First-principles data

[r²SCAN+rVV10 shifted to the HSE06 gap] RaSrSiS4 (space group P2_1/m, no. 11): long-wavelength refractive index = 2.14, optical dielectric constant = 4.59, refractive index at 589 nm = 2.21, double refraction at long wavelengths = 0.042, birefringence at 589 nm = 0.046, Abbe's number = 24
[r²SCAN+rVV10 shifted to the HSE06 gap] C24H20N2O12 (space group P-1, no. 2): long-wavelength refractive index = 1.77, optical dielectric constant = 3.14, refractive index at 589 nm = 1.82, double refraction at long wavelengths = 0.345, birefringence at 589 nm = 0.393, Abbe's number = 20
[r²SCAN shifted to the HSE06 gap] copper gallium sulfide CuGa5S8 (space group C2, no. 5): long-wavelength refractive index = 2.41, optical dielectric constant = 5.83, refractive index at 589 nm = 2.56, double refraction at long wavelengths = 0.014, birefringence at 589 nm = 0.037, direct absorption edge (α = 1 μm⁻¹) = 2.78 eV
[r²SCAN shifted to the HSE06 gap] cesium gallium hydride Cs8Ga5H15 (space group Fd-3, no. 203): long-wavelength refractive index = 1.90, optical dielectric constant = 3.61, refractive index at 589 nm = 1.99, Abbe's number = 13, direct absorption edge (α = 1 μm⁻¹) = 3.47 eV, calculated absorption onset relative to the band gap = 0.05 eV
[r²SCAN shifted to the HSE06 gap] calcium thorium phosphate (space group P-1, no. 2): long-wavelength refractive index = 1.76, optical dielectric constant = 3.08, refractive index at 589 nm = 1.77, double refraction at long wavelengths = 0.038, birefringence at 589 nm = 0.040, Abbe's number = 70 [experimental value: CaTh(PO4)2 (brabantite, P21): size of the birefringence = 0.05 (at 589 nm, natural mineral); CaTh(PO4)2 (brabantite, P21/c): refractive index = 1.78 (single crystal, at 589 nm)]
[r²SCAN+rVV10 shifted to the HSE06 gap] sodium scandium indium bromide Na2ScInBr6 (space group R3, no. 146): long-wavelength refractive index = 1.94, optical dielectric constant = 3.77, refractive index at 589 nm = 2.03, double refraction at long wavelengths = 0.000, birefringence at 589 nm = 0.007, Abbe's number = 12
[r²SCAN shifted to the HSE06 gap] RaCeN2 (space group P63/mmc): long-wavelength refractive index = 2.99, optical dielectric constant = 8.94, refractive index at 589 nm = 3.90, double refraction at long wavelengths = 0.036, birefringence at 589 nm = 0.210, direct absorption edge (α = 1 μm⁻¹) = 1.78 eV
[r²SCAN shifted to the HSE06 gap] AcTh2GeN5 (space group I4/mcm, no. 140): long-wavelength refractive index = 2.68, optical dielectric constant = 7.16, refractive index at 589 nm = 2.82, double refraction at long wavelengths = 0.033, birefringence at 589 nm = 0.046, Abbe's number = 15
[r²SCAN shifted to the HSE06 gap] Li2BaAsP (space group I4mm): long-wavelength refractive index = 2.99, optical dielectric constant = 8.97, refractive index at 589 nm = 3.54, double refraction at long wavelengths = 0.429, birefringence at 589 nm = 1.125, direct absorption edge (α = 1 μm⁻¹) = 1.43 eV
[r²SCAN+rVV10 shifted to the HSE06 gap] rubidium lead yttrium chloride RbPb2YCl8 (space group P2/m, no. 10): long-wavelength refractive index = 1.84, optical dielectric constant = 3.38, refractive index at 589 nm = 1.88, double refraction at long wavelengths = 0.065, birefringence at 589 nm = 0.071, Abbe's number = 25
[r²SCAN+rVV10 shifted to the HSE06 gap] C13H20O6S (space group P-1, no. 2): long-wavelength refractive index = 1.64, optical dielectric constant = 2.68, refractive index at 589 nm = 1.65, double refraction at long wavelengths = 0.058, birefringence at 589 nm = 0.060, Abbe's number = 71
[r²SCAN shifted to the HSE06 gap] K2BiF5 (space group Pnma): long-wavelength refractive index = 1.56, optical dielectric constant = 2.44, refractive index at 589 nm = 1.58, double refraction at long wavelengths = 0.016, birefringence at 589 nm = 0.017, Abbe's number = 48
[r²SCAN+rVV10 shifted to the HSE06 gap] C13H13O5PW (space group P-1, no. 2): long-wavelength refractive index = 1.96, optical dielectric constant = 3.85, refractive index at 589 nm = 2.06, double refraction at long wavelengths = 0.087, birefringence at 589 nm = 0.120, Abbe's number = 12
[r²SCAN+rVV10 shifted to the HSE06 gap] C8H8Br2O (space group P2_1, no. 4): long-wavelength refractive index = 1.81, optical dielectric constant = 3.28, refractive index at 589 nm = 1.86, double refraction at long wavelengths = 0.172, birefringence at 589 nm = 0.190, Abbe's number = 24
[r²SCAN+rVV10 shifted to the HSE06 gap] Cs3Zr2P5S18 (space group Cc, no. 9): long-wavelength refractive index = 2.19, optical dielectric constant = 4.78, refractive index at 589 nm = 2.30, double refraction at long wavelengths = 0.114, birefringence at 589 nm = 0.151, Abbe's number = 12
[r²SCAN+rVV10 shifted to the HSE06 gap] BaSr3Sb2O (space group I4mm, no. 107): long-wavelength refractive index = 2.73, optical dielectric constant = 7.43, refractive index at 589 nm = 3.13, double refraction at long wavelengths = 0.084, birefringence at 589 nm = 0.005, direct absorption edge (α = 1 μm⁻¹) = 1.37 eV
[r²SCAN+U shifted to the HSE06 gap] PbFe3(P2O7)2 (space group P21/c): long-wavelength refractive index = 1.78, optical dielectric constant = 3.17, refractive index at 589 nm = 1.81, double refraction at long wavelengths = 0.022, birefringence at 589 nm = 0.023, Abbe's number = 46
[r²SCAN shifted to the HSE06 gap] EuY3(PO4)4 (space group Cm, no. 8): long-wavelength refractive index = 1.69, optical dielectric constant = 2.85, refractive index at 589 nm = 1.70, double refraction at long wavelengths = 0.088, birefringence at 589 nm = 0.097, Abbe's number = 60
[r²SCAN shifted to the HSE06 gap] HfNF (space group P2_1/c, no. 14): long-wavelength refractive index = 2.23, optical dielectric constant = 4.99, refractive index at 589 nm = 2.31, double refraction at long wavelengths = 0.405, birefringence at 589 nm = 0.473, Abbe's number = 22
[r²SCAN shifted to the HSE06 gap] potassium silver neptunium oxide K3AgNp2O9 (space group P-3m1, no. 164): long-wavelength refractive index = 2.29, optical dielectric constant = 5.26, refractive index at 589 nm = 2.50, double refraction at long wavelengths = 0.057, birefringence at 589 nm = 0.107, direct absorption edge (α = 1 μm⁻¹) = 2.51 eV
[r²SCAN shifted to the HSE06 gap] mercury beryllium sulfide HgBeS2 (space group Pna2_1, no. 33): long-wavelength refractive index = 2.52, optical dielectric constant = 6.34, refractive index at 589 nm = 2.69, double refraction at long wavelengths = 0.114, birefringence at 589 nm = 0.155, direct absorption edge (α = 1 μm⁻¹) = 2.64 eV
[r²SCAN+U+rVV10 shifted to the HSE06 gap] silver manganese chloride AgMnCl5 (space group Cc, no. 9): long-wavelength refractive index = 2.38, optical dielectric constant = 5.64, refractive index at 589 nm = 2.69, double refraction at long wavelengths = 0.226, birefringence at 589 nm = 0.782, direct absorption edge (α = 1 μm⁻¹) = 1.54 eV
[r²SCAN shifted to the HSE06 gap] strontium lanthanum fluoride SrLa5F17 (space group Cm, no. 8): long-wavelength refractive index = 1.58, optical dielectric constant = 2.49, refractive index at 589 nm = 1.59, double refraction at long wavelengths = 0.008, birefringence at 589 nm = 0.008, Abbe's number = 93
[r²SCAN shifted to the HSE06 gap] copper selenophosphate (space group I-42m, no. 121): long-wavelength refractive index = 3.44, optical dielectric constant = 11.8, refractive index at 589 nm = 3.20, double refraction at long wavelengths = 0.078, birefringence at 589 nm = 0.403, direct absorption edge (α = 1 μm⁻¹) = 1.03 eV